DFT results

Sr2MnOsO6 [No. 123]
functional: PBE
density ρ: 7.010 g/cm^3
average nearest-neighbor distance: 2.125 Å
lattice constant a: 5.608 Å
lattice constant c: 3.890 Å
average distance from the Mn site to its 6 nearest neighbors: 1.967 Å

Al2PAs [No. 156], +2% biaxial strain in the (0001) plane
functional: r2SCAN
softest optical mode frequency at q = 0 (negative if unstable): 53.42 cm-1
⟨ε∞⟩: 7.858
orientationally averaged refractive index in the long-wavelength limit: 2.803

OsRu3As8 [C2/m]
functional: PBE
harmonic average of the effective mass of holes over crystal directions: 0.308 m_e

ZrPbS [P4/nmm]
functional: optB88-vdW
remark: doubtful
Fermi-level density of states: 0.371 states/eV per atom

Al3B4N7 [No. 8], at 2 GPa
functional: LDA
calculated electronic band gap: 2.7 eV

Ag11CuSn4 [No. 6], -3% biaxial strain in the (001) plane, other dimensions held
functional: PBE
strain energy Es: 21.90 meV atom⁻¹
mean in-plane stress σ∥ (positive = tensile): -6.606 GPa

PdAu2Al2Sb [No. 115], on the lattice of PdAu2In2Sb
functional: LDA
average nearest-neighbor distance: 2.757 Å
average distance from the Al site to its 4 nearest neighbors: 2.762 Å

Cr3P [No. 82]
functional: MACE-MPA-0 (machine-learned potential)
remark: doubtful
atomic volume: 11 Å3/atom

KBi2TaO6 [P4mm]
functional: r2SCAN
remark: doubtful
harmonic average of the effective mass of holes over crystal directions: 1.394 m_e

Ge9Si7 [No. 6], +1.2% biaxial strain in the (100) plane
functional: PBEsol
strain energy Es: 3.414 meV atom⁻¹
mean in-plane stress σ∥ (positive = tensile): 2.091 GPa

CaMgAsI [No. 25], +1% biaxial strain in the (001) plane
functional: MACE-MPA-0 (machine-learned potential)
strain energy Es: 0.717 meV atom⁻¹
mean in-plane stress σ∥ (positive = tensile): 0.307 GPa

TaNbMoSi6 [P2]
functional: PET-MAD-S 1.6 (machine-learned potential)
atomic volume: 14 Å3/atom